DFT results

Calculations on the CHCHCO/Ru(0001) adsorption system with optB88-vdW//rev-vdW-DF2 (remark: the same calculation in rev-vdW-DF2 missed its lab check) yield a formation energy (against CH4(g), H2O(g) and H2(g)) of 2.76 eV.